First-principles data

YRu2Si2 (I4/mmm), (100) surface, 4.1 Å film by WC → density of electronic states g(E) within roughly 0.2 eV on either side of the Fermi level 0.985 states/eV per atom
Ba1 Te6 Zr1 (Amm2), two-dimensional crystal, 2L by vdW-DF-C09 → density of electronic states g(E) within roughly 0.2 eV on either side of the Fermi level 0.377 states/eV per atom
(100)-oriented Ni1 Ru1 Si1 Sn1 surface (Pmn2₁), 5.5 Å thick by DFT (PBE) → density of electronic states g(E) within roughly 0.2 eV on either side of the Fermi level 0.598 states/eV per atom
Sn (Fm-3m), (111) surface, 5.6 Å film by WC → density of electronic states g(E) within roughly 0.2 eV on either side of the Fermi level 0.413 states/eV per atom
(112̄0)-oriented omega-phase Ti surface, 6.9 Å thick by r2SCAN meta-GGA → density of electronic states g(E) within roughly 0.2 eV on either side of the Fermi level 1.860 states/eV per atom
C40 TaSi2 (P6222) by DFT-LDA → density of electronic states g(E) within roughly 0.2 eV on either side of the Fermi level 0.366 states/eV per atom
(101̄1)-oriented Cr7 W6 surface (R3̄m), 4.1 Å thick by DFT (PBE) (remark: doubtful) → density of electronic states g(E) within roughly 0.2 eV on either side of the Fermi level 1.382 states/eV per atom
(101)-oriented As2 Ba1 Co2 surface (I4/mmm), 11.1 Å thick by DFT (PBEsol) → density of electronic states g(E) within roughly 0.2 eV on either side of the Fermi level 0.830 states/eV per atom
(111)-oriented Au1 Sn2 surface (Fm3̄m), 11.6 Å thick by DFT (PBEsol) → density of electronic states g(E) within roughly 0.2 eV on either side of the Fermi level 0.419 states/eV per atom
(100)-oriented Mo1 N1 W1 surface (I4̄m2), 8.5 Å thick by r2SCAN meta-GGA → density of electronic states g(E) within roughly 0.2 eV on either side of the Fermi level 0.440 states/eV per atom
MoAlB MAB phase (Cmcm), (001) surface, 7.7 Å film by MS2 → density of electronic states g(E) within roughly 0.2 eV on either side of the Fermi level 0.471 states/eV per atom
S4 Ta1 W1 (Cm), two-dimensional crystal, 2L by PBE+D3(BJ) → density of electronic states g(E) within roughly 0.2 eV on either side of the Fermi level 0.411 states/eV per atom
Au1 Cu1 (C2/m) by PBE+D3(BJ) → density of electronic states g(E) within roughly 0.2 eV on either side of the Fermi level 0.306 states/eV per atom
S2 Ti1 (P3̄m1), two-dimensional crystal, 1L by DFT (PBE) (remark: doubtful) → density of electronic states g(E) within roughly 0.2 eV on either side of the Fermi level 0.153 states/eV per atom
Ag1 Mg2 Pt1 (P4/mmm) by PW91 → density of electronic states g(E) within roughly 0.2 eV on either side of the Fermi level 0.358 states/eV per atom, mean Fermi speed 7.788 10⁵ m/s
S2 Ta1 (R3̄m) by r²SCAN+rVV10 → density of electronic states g(E) within roughly 0.2 eV on either side of the Fermi level 0.490 states/eV per atom
(100)-oriented C54 TiGe₂ surface (Fddd), 6.2 Å thick by DFT (PBE) → density of electronic states g(E) within roughly 0.2 eV on either side of the Fermi level 0.934 states/eV per atom
NiAs-type PtSn (P63/mmc), (10-10) surface, 10.7 Å film by WC → density of electronic states g(E) within roughly 0.2 eV on either side of the Fermi level 0.428 states/eV per atom
Au4Ag, (001) film, about 7 Å thick ({110} on the underlying cubic axes), with Pt for the outermost Au by r2SCAN meta-GGA → density of electronic states g(E) within roughly 0.2 eV on either side of the Fermi level 0.598 states/eV per atom
MnFe2 (P-3m1), (0001) surface, 9.5 Å film by DFT (PBEsol) (remark: doubtful) → density of electronic states g(E) within roughly 0.2 eV on either side of the Fermi level 1.167 states/eV per atom, spin polarization around the Fermi energy -11.63 %, maximum local spin moment 2.705 μ_B
Nb1 W1, (100)-oriented film, approx. thickness 10 Å, Re instead of the outermost Nb by optB88-vdW → density of electronic states g(E) within roughly 0.2 eV on either side of the Fermi level 1.131 states/eV per atom
PdAu (P4/nmm), (110) surface, 8.1 Å film by RPBE → density of electronic states g(E) within roughly 0.2 eV on either side of the Fermi level 1.015 states/eV per atom
(110)-oriented Al1 Fe1 surface (Pm3̄m), 8.0 Å thick by DFT (PBE) → density of electronic states g(E) within roughly 0.2 eV on either side of the Fermi level 0.903 states/eV per atom, spin polarization around the Fermi energy -56.24 %, maximum local spin moment 2.161 μ_B
(001)-oriented Ni surface, 10.5 Å thick by DFT (PBE) → density of electronic states g(E) within roughly 0.2 eV on either side of the Fermi level 1.692 states/eV per atom, spin polarization around the Fermi energy -80.07 %, maximum local spin moment 0.743 μ_B